Computed values

compound	space group	system	functional	result
α-quartz SiO2	No. 154	N–Li complex (N_O–Li_i), charge state +1, C1 symmetry	r²SCAN	⟨d(N–Si)⟩ over 2 Si neighbors of the defect N 1.724 Å; net integrated spin magnetization 1 μB
Si	-	Bi–N complex (Bi_Si–N_i), q = +2, point group Cs	r²SCAN	⟨d(N–Si)⟩ (defect N, 2 neighbors, 64-site cell, 1 k-point) 1.719 Å; net integrated spin magnetization 0 μB
Si2N2O	Cmc21	N on O's site, charge -1, Cs symmetry	RPBE at r2SCAN's lattice	⟨d(N–Si)⟩ over 2 Si neighbors of the defect N 1.632 Å